Task: estimate the harmonic transition-state theory on r²SCAN+rVV10//rev-vdW-DF2 result for the reaction BH3* → BH2* + H* on Ir(111) precovered with 7.8 F per nm² (1.03 nm² cell) (remark: the same calculation in rev-vdW-DF2 missed its lab check on clean surfaces' barriers; no saddle was found on the path).
Answer: log10 of the forward rate coefficient in s⁻¹ at 200 °C 10.9, log10 of the forward rate coefficient in s⁻¹ at 300 °C 11.5, log10 of the forward rate coefficient in s⁻¹ at 400 °C 11.9 and common logarithm of the rate constant of the back reaction in s⁻¹ per site, at 300 °C and unit coverages 12.5